crystal & space group & system & functional & result \\
\hline
Co$_{4}$PdPt$_{2}$Mn$_{2}$ & #12 & - & hybrid DFT (HSE06) & density of states within about 0.4 eV of the Fermi level 0.318 states/eV per atom; spin polarisation near the Fermi level -35.29 %; largest spin moment on one atom 3.988 μB \\
CaCuO$_{2}$ & #63 & P at the O position (3-fold site), 1 out of 16 & DFT (r2SCAN) & density of states within about 0.4 eV of the Fermi level 0.237 states/eV per atom \\
D022 niobium trialuminide & #139 & - & r2SCAN-L & density of states within about 0.4 eV of the Fermi level 0.173 states/eV per atom \\
δ-Pd$_{2}$Al$_{3}$ & #164 & - & hybrid DFT (HSE06) & density of states within about 0.4 eV of the Fermi level 0.201 states/eV per atom \\
Hf$_{2}$PdAu$_{3}$ & #99 & - & DFT (PBEsol) & density of states within about 0.4 eV of the Fermi level 0.313 states/eV per atom \\
ordered Ag$_{3}$In$_{0.5}$Al$_{0.5}$ & #123 & - & PBEsol+D3(BJ) & density of states within about 0.4 eV of the Fermi level 0.309 states/eV per atom \\
HfPt6Ag & P4/mmm & neutral Pt-on-Ag antisite, 32-atom cell & r2SCAN+SOC & density of states within about 0.4 eV of the Fermi level 0.783 states/eV per atom \\
La3CoGa3Ge2 & P31m & neutral Ga interstitial, 27-atom cell & DFT (r2SCAN) & density of states within about 0.4 eV of the Fermi level 0.421 states/eV per atom; spin polarisation near the Fermi level -2.17 %; net spin moment of the cell 2.722 μB; largest spin moment on one atom 1.105 μB \\
cubic perovskite BaNbO$_{3}$ & - & Cd at the Nb position, 1 out of 8 & DFT (r2SCAN) & density of states within about 0.4 eV of the Fermi level 0.252 states/eV per atom \\
Pd4Ni & I4/m & - & DFT (r2SCAN) & density of states within about 0.4 eV of the Fermi level 1.202 states/eV per atom; spin polarisation near the Fermi level -58.48 %; largest spin moment on one atom 1.116 μB \\
Ba$_{3}$Ir$_{4}$In$_{4}$ & #121 & neutral antisite Ir on the In sublattice, simulation box of 33 atoms & hybrid DFT (HSE06) & density of states within about 0.4 eV of the Fermi level 0.549 states/eV per atom \\
La$_{3}$Rh$_{2}$Pt$_{7}$ & #12 & neutral missing Pt atom (7-fold site), simulation box of 36 atoms & DFT (r2SCAN) & density of states within about 0.4 eV of the Fermi level 0.712 states/eV per atom \\